Pd₂NiPt₃Ca₃Ge₆ (F222) / PBEsol / formation energy -0.73 eV/atom
CdPbBr₂I₂ (C2/m), two-dimensional (2D) nanosheet, thickness 1 layer / LDA (remark: doubtful: it includes the strain energy of another functional's geometry) / formation energy -0.97 eV/atom
PtCu₃Ag₃ (Cmcm) / MACE-MPA-0 (machine-learned potential) / formation energy -0.02 eV/atom
FeMo₄Nb₅ (P4/mmm) / HSE06 (remark: doubtful: it includes the strain energy of another functional's geometry) / formation energy -0.06 eV/atom
W₂V₂BC₃ (Cm) / LDA (remark: doubtful: it includes the strain energy of another functional's geometry) / formation energy -0.03 eV/atom
Ca6Mg2N (Fm-3m) / OFR2 (remark: doubtful: it includes the strain energy of another functional's geometry) / formation energy -0.34 eV/atom
HfZrN (P3m1) / BLYP (remark: doubtful: it includes the strain energy of another functional's geometry) / formation energy -1.16 eV/atom
Ga₃SiCP₂N (Pm) / r2SCAN / formation energy -0.25 eV/atom
Sn₂AgSb (R-3m) / SCAN+rVV10 (remark: doubtful: it includes the strain energy of another functional's geometry) / formation energy 0.10 eV/atom
Cr3Pd (Pm-3n) / PBEsol / formation energy 0.20 eV/atom
Ga₂IrBa (P6₃/mmc) / vdW-DF-cx (remark: doubtful: it includes the strain energy of another functional's geometry) / formation energy -0.49 eV/atom
Bi₂RhCa (P4/nmm) / rev-vdW-DF2 (remark: doubtful: it includes the strain energy of another functional's geometry) / formation energy -0.32 eV/atom
ordered Hf₀.₅Ti₁.₅Mn (P4/mmm) / HSE06 (remark: doubtful: it includes the strain energy of another functional's geometry) / formation energy 0.37 eV/atom
Al₉Pt₃Ir₃W₈Mo (P1) / r2SCAN / formation energy -0.15 eV/atom
W₃SiO₈ (C222) / PBEsol / formation energy -1.99 eV/atom
Ni₃MgF₈ (R-3m) / rev-vdW-DF2 / formation energy -2.16 eV/atom
AgLiCs₂Br₂Cl₂ (Pmm2) / rVV10 / formation energy -1.69 eV/atom
PdTi₂S₆ (P-1), two-dimensional (2D) nanosheet, thickness 1 layer / MS-B86bl (remark: doubtful: it includes the strain energy of another functional's geometry) / formation energy -0.84 eV/atom
Ge₂BiSbSe₅ (Cm) / PBEsol / formation energy -0.24 eV/atom
SnInAu₂ (R3m) / HSE06 (remark: doubtful: it includes the strain energy of another functional's geometry) / formation energy -0.08 eV/atom
K2NaSbO4 (I-4) / MACE-MPA-0+D3(BJ) (machine-learned potential) / formation energy -1.79 eV/atom
Hf3ZrSe4H8 (R3m) / r2SCAN / formation energy -0.88 eV/atom
AlZnBa₂ (R3m) / r2SCAN / formation energy -0.20 eV/atom
Ni3Sn2Sb (Cmcm) / BEEF-vdW (remark: doubtful: it includes the strain energy of another functional's geometry) / formation energy -0.23 eV/atom
Sn₃Ge₄Se₂Te₅ (Cm) / PET-OMat-S (machine-learned potential) / formation energy -0.21 eV/atom
Hf₂B₃ (Cmcm) / PBEsol / formation energy -0.96 eV/atom
Mo₂Nb₂S₃Se₅ (Cm), two-dimensional (2D) nanosheet, thickness 1 layer / rVV10 / formation energy -0.74 eV/atom
Zr2WSi2 (P4/mbm) / HSE06 / formation energy -0.83 eV/atom
Pd₅Sc₄Y (P4/mmm) / PET-OMAD-S (machine-learned potential) / formation energy -0.89 eV/atom
Mn3Rh2Pt (P-3m1) / PET-OMat-S (machine-learned potential) / formation energy -0.28 eV/atom
Sc3AlSe4Te2 (C2) / MACE-MPA-0 (machine-learned potential) / formation energy -1.30 eV/atom
BaAuNiSn2 (P4/nmm) / PBEsol / formation energy -0.54 eV/atom